Simulation summary

When an unsupported (100) nanosheet comprising 8 cationic layers of t-ZrO<sub>2</sub> (P42/nmc) (both surfaces with 1 × (2 F in place of one O) per 37 Å² cell each, indexed to a 3.6 Å × 3.6 Å × 5.2 Å cell) is calculated with r2SCAN on r2SCAN+rVV10 geometries (remark: not checked against measurements), the energy of the crystal that it was cut from relative to the bulk monoclinic (P21/c) phase is 79.8 meV per cation.

We ran one-shot HSE06 on r2SCAN+rVV10 orbitals and geometries on a free-standing (111) slab of polar orthorhombic (Pca21) HfO<sub>2</sub> with 5 cation layers (polarization along c, NH<sub>3</sub> adsorbed on both sides, 1 per side per 45 Å² surface cell) (remark: not checked against measurements) and found that its energy of the crystal that it was cut from relative to the bulk monoclinic (P21/c) phase is 71.9 meV per cation.

When a free-standing (111) slab of polar orthorhombic (Pca21) Hf<sub>0.5</sub>Zr<sub>0.5</sub>O<sub>2</sub> with 5 cation layers (polar axis along c, alternating Hf and Zr planes, 4 HF adsorbed per 45 Å² surface cell on each side) is calculated with one-shot HSE06 on r2SCAN+rVV10 orbitals and geometries (remark: not checked against measurements), the energy of the crystal that it was cut from relative to the bulk monoclinic (P21/c) phase is 66.1 meV per cation.